First-principles data

Task: estimate the vdW-DF-cx result for AuFePd2 in P4/mmm.
Answer: N(E) within ~0.2 eV of EF 0.672 states/eV per atom, mean Fermi velocity ⟨vF⟩ 4.827 10⁵ m/s, spin polarisation in the vicinity of the Fermi level -58.41 % and largest local spin magnetic moment μ_spin 2.991 μ_B

Q: What does hybrid DFT (HSE06) give for the (100) surface of Ca3Hf2N6Ta in C2/m (film thickness 13.9 Å)?
A: The N(E) within ~0.2 eV of EF is 0.113 states/eV per atom.